Computed values

PBE gives NaCsTe (P4/nmm, no. 129) a density of 3.420 g/cm³, a mean distance to the nearest neighbour of 3.237 Å, a lattice constant a of 5.449 Å, a lattice constant c of 9.273 Å and a mean distance from the Cs site to its 4 nearest neighbours of 3.734 Å.

PET-OMat-S (machine-learned potential) predicts that ScGeSbS4 (Cmme, no. 67) has a shear modulus (Hill average) of 33.94 GPa, a Young's modulus (Hill average) of 86.12 GPa, a Poisson's ratio (Hill average) of 0.269, a longitudinal speed of sound in a polycrystal of 5.229 km/s, a transverse speed of sound in a polycrystal of 2.940 km/s and an elastic Debye temperature of 346.5 K.

LDA predicts that SnSi2O6 (C222) (+1% uniaxial strain along [010]) has a longest distance from O to its first shell of neighbours of 1.605 Å and a mean transverse strain of -0.321 %.

PET-OMat-S (machine-learned potential) predicts that Al4Ga4P5As3 (Cm, no. 8) (remark: without LO-TO splitting) has a highest zone-center phonon frequency of 415 cm-1.